- ZnAl2O4 [Cmcm]: rigid-ion Morse (force field) G_Hill 107.0 GPa, aggregate Young's modulus Y (VRH) 278.6 GPa, highest phonon frequency at q = 0 for the cell used in the calculation 866.8 cm⁻¹, Poisson's ratio (Hill) 0.301, longitudinal sound velocity vl (polycrystalline) 8.533 km s⁻¹, transverse wave speed cT in a polycrystalline solid 4.551 km s⁻¹; vs experimental value: ZnAl2O4 (gahnite, Fd-3m): shear modulus 95.1 GPa (Voigt-Reuss-Hill average, Brillouin scattering); ZnAl2O4 (spinel, Fd-3m): Young's modulus 242 GPa (ceramic, fully dense)
- triclinic Li2ZnSiSeSTe2 [P1]: r2SCAN G_Hill 17.77 GPa, aggregate Young's modulus Y (VRH) 46.16 GPa, highest phonon frequency at q = 0 for the cell used in the calculation 474.5 cm⁻¹, enthalpy of mixing ΔH_mix from the C2 end members Li2ZnSiSe2Te2 and Li2ZnSiS2Te2 1.483 meV/atom, Poisson's ratio (Hill) 0.298, longitudinal sound velocity vl (polycrystalline) 3.922 km s⁻¹
- Sr2CaBN3 [P4/mmm]: PBEsol G_Hill 26.10 GPa, aggregate Young's modulus Y (VRH) 70.23 GPa, second-order elastic constant C11 150.6 GPa, second-order elastic constant C12 39.88 GPa, second-order elastic constant C13 50.40 GPa
- trigonal InGeTe3 [P-31m]: rVV10 G_Hill 13.17 GPa, aggregate Young's modulus Y (VRH) 33.96 GPa, second-order elastic constant C11 64.33 GPa, second-order elastic constant C12 23.33 GPa, second-order elastic constant C13 13.64 GPa, second-order elastic constant C33 31.32 GPa
- rhombohedral Hf3ScZn2Al6 [R3m]: PET-OMAD-S (machine-learned potential) G_Hill 80.06 GPa, aggregate Young's modulus Y (VRH) 192.4 GPa, highest phonon frequency at q = 0 for the cell used in the calculation 465.2 cm⁻¹, enthalpy of mixing ΔH_mix from the R-3m end members Sc2ZnAl3 and Hf2ZnAl3 7.844 meV/atom, Poisson's ratio (Hill) 0.201, longitudinal sound velocity vl (polycrystalline) 5.448 km s⁻¹
- HfSi [Fm-3m]: PET-OMAD-S (machine-learned potential) G_Hill 48.27 GPa, aggregate Young's modulus Y (VRH) 127.8 GPa, second-order elastic constant C11 311.9 GPa, second-order elastic constant C12 25.71 GPa, second-order elastic constant C44 18.41 GPa, Poisson's ratio (Hill) 0.324
- orthorhombic Hf5ZrC3N3 [Amm2]: MACE-MPA-0 (machine-learned potential) G_Hill 192.2 GPa, aggregate Young's modulus Y (VRH) 472.6 GPa, Poisson's ratio (Hill) 0.230
- orthorhombic YInO3 (yttrium indate) [Pnma]: MACE-MPA-0 (machine-learned potential) G_Hill 55.92 GPa, aggregate Young's modulus Y (VRH) 148.9 GPa, Poisson's ratio (Hill) 0.331, longitudinal sound velocity vl (polycrystalline) 5.963 km s⁻¹, transverse wave speed cT in a polycrystalline solid 2.995 km s⁻¹, Debye temperature derived from elastic moduli 420.9 K
- CsSrCl3 [P4/mbm]: PBEsol+D3(BJ) G_Hill 9.69 GPa, aggregate Young's modulus Y (VRH) 25.92 GPa, second-order elastic constant C11 32.90 GPa, second-order elastic constant C12 23.07 GPa, second-order elastic constant C13 17.12 GPa, second-order elastic constant C33 65.50 GPa
- trigonal LiLuTe2 [P-3m1]: PET-MAD-S 1.6 (machine-learned potential) G_Hill 25.84 GPa, aggregate Young's modulus Y (VRH) 62.12 GPa, second-order elastic constant C11 82.07 GPa, second-order elastic constant C12 16.66 GPa, second-order elastic constant C13 14.36 GPa, second-order elastic constant C33 61.17 GPa
- tetragonal NbMoSn4 [I4/mcm]: SevenNet-l3i5 (machine-learned potential) G_Hill 23.29 GPa, aggregate Young's modulus Y (VRH) 64.43 GPa, second-order elastic constant C11 116.9 GPa, second-order elastic constant C12 63.45 GPa, second-order elastic constant C13 79.22 GPa, second-order elastic constant C33 179.5 GPa
- orthorhombic Mg2ZnS2Se [Cmc21]: PET-MAD-S 1.6+D3(BJ) (machine-learned potential) G_Hill 22.10 GPa, aggregate Young's modulus Y (VRH) 59.22 GPa, Poisson's ratio (Hill) 0.340, longitudinal sound velocity vl (polycrystalline) 5.355 km s⁻¹, transverse wave speed cT in a polycrystalline solid 2.638 km s⁻¹, Debye temperature derived from elastic moduli 312.8 K